We ran HSE on In₃O₆V (No. 146) and found that its theoretical band gap is 1.8 eV.